crystal; system; theory; remark; result
hydroxylated monoclinic HfO2(-111), with 2.3 terminal OH and 2.3 bridging OH per nm²; "surface Hf atom (bonded to 7 O; 1.5 Å below the adsorbate-free surface's top heavy atom) beside intact adsorbed WCl6, coverage 0.76 per nm²"; PBEsol ΔSCF on r²SCAN+rVV10 geometries; "its lab check passed, but had no case like this; its calibration, in a metal, may not carry over; at best metastable, as a reacted form is lower; a bond of the surface opens; less sure for a transition metal in a compound"; E_B(Hf 4f7/2) (adsorbate-free surface E_vac = 0, calibrated to one experimental line) 20.71 eV
cubic gallium(III) arsenide; complex formed by Be replacing Ga and an As monovacancy (BeGa–VAs), charge +1, spin 1/2, about Cs symmetry, nucleus: As with 4 Ga at 2.45 to 2.46 Å, 6.19 Å from the atom with the most spin; r²SCAN on HSE06 geometries; this charge is never the stable one; "eQV_zz/h at the ⁷⁵As nucleus -4.12 MHz; site spin magnetisation (Voronoi-cell integration) 0.014 electrons"
splitting of surface-bound SiCl4 into surface-bound SiCl3 and Cl on the Co/Si-terminated (100) face of CoSi already carrying 3.4 CO adsorbates per square nanometer; 1.17 nm² surface supercell; harmonic transition-state theory on optB88-vdW//rev-vdW-DF2; "the same calculation in rev-vdW-DF2 missed its lab check on clean surfaces' barriers; any barrier to entering the layer is left out; DFT didn't follow the whole path; may be too fast, as any rise to the separated fragments isn't counted"; log10 γ (reaction probability per gas-phase collision with the surface, no blocking by the layer, 300 °C) -0.4
hydrogenated amorphous silicon carbide (SiC:H) with 42% H (modelled as Si40C44H60); reaction Si-Si + HBr → Si-Br + H-Si of one molecule with one Si-Si bond, at the bond with the lowest transition state found; r²SCAN+rVV10; "barely checked against measurements; the glass is a bond-switching model; probably about 0.2 eV too low, to judge by coupled cluster on molecules"; energy barrier relative to the most stable pre-reaction complex at the bond 0.84 eV